Computed values

crystal & symmetry & system & method & remark & top zone-centre optical mode [cm-1] \\
\hline
Al$_{2}$Mg$_{2}$S$_{3}$Te$_{2}$ & P-3m1 & -2.4% equibiaxial strain in (0001) & HSE06+D3 & without LO-TO splitting & 586 \\
Mg$_{2}$SiGeBi$_{4}$ & I-4 & in the Mg$_{2}$SiGeSb$_{4}$ lattice & PET-OMat-S (machine-learned potential) & without LO-TO splitting & 316 \\
ZnAuLa & P-6m2 & - & HSE & without LO-TO splitting & 159 \\
InCuNiNb & F-43m & - & r²SCAN & without LO-TO splitting & 188 \\
NiIrMo$_{2}$ & Pmmm & - & GGA-PBEsol & without LO-TO splitting & 254 \\
ZrMg$_{2}$N$_{2}$ & P-3m1 & -2% strain applied along the [0001] axis & r²SCAN & without LO-TO splitting & 495 \\
Mo2GeSn & R-3m & - & r²SCAN & without LO-TO splitting & 337 \\
Ti2V3Ni & R-3m & - & PET-OMat-S (machine-learned potential) & without LO-TO splitting & 361 \\
AlSe & Fm-3m & - & PET-MAD-S 1.6 (machine-learned potential) & without LO-TO splitting & 133 \\
AgBS$_{2}$ & C2/c & -3% biaxial strain in (001), no Poisson relaxation & rVV10 & without LO-TO splitting & 793 \\
AgLaSi & I4$_{1}$md & +2.4% equibiaxial strain in (001) & PET-MAD-S 1.6 (machine-learned potential) & without LO-TO splitting & 288 \\
CuRuTi$_{2}$ & P4/mmm & - & GGA-PBEsol & without LO-TO splitting & 299 \\
Co2FeZn & P4/mmm & - & r²SCAN & without LO-TO splitting & 299 \\
ZnAuHf & P-6m2 & - & GGA-PBEsol & without LO-TO splitting & 213 \\
MnGe & P6/mmm & in the MnSn lattice & r²SCAN & without LO-TO splitting & 289 \\
CuAl2-type NiTa$_{2}$ & I4/mcm & +1.5% equibiaxial strain in (001) & HSE & without LO-TO splitting & 357 \\